Compound  Case  Method  Remark  Quadrupole coupling C_Q of ¹⁷O [MHz]
InGaZnO4 in the amorphous phase  O atom (bonded to 4 In at 2.09 to 2.32 Å), sample 3, generated by quenching, no defect introduced  LAK on r2SCAN geometries  such values missed their lab check; a learned potential made the glass  3.60